According to DD-r2SCAN, interstitial Ti in wurtzite GaN in P63mc (net spin 0 μB at charge +4 and 1 μB at charge +3) (remark: an unsure charge correction; from an extrapolated curve; such barriers missed their lab check, and real ones can be far lower) has a classical thermal barrier for electron capture from the 1D configuration-coordinate model, starting charge state +4 of 1.41 eV.